Computed values

compound; space group; method; theoretical band gap [eV]
Ga2PSb; I-42d; RS-DDH; 1.28